Calculated properties

- PtAu2In4 (space group P-1): r2SCAN resistivity times mean free path along worst axis 16.7 ×10⁻¹⁶ Ω m²